When MoSi2-type OsAl$_2$ is calculated with HSE06 + SOC, the Seebeck coefficient S$_a$ of the undoped material at 600 K is 299 μV K⁻¹, the Seebeck coefficient S$_a$ of the undoped material at 900 K is 217 μV K⁻¹, the intrinsic S$_{cc}$(600 K) is 541 μV K⁻¹ and the intrinsic S$_{cc}$(900 K) is 353 μV K⁻¹.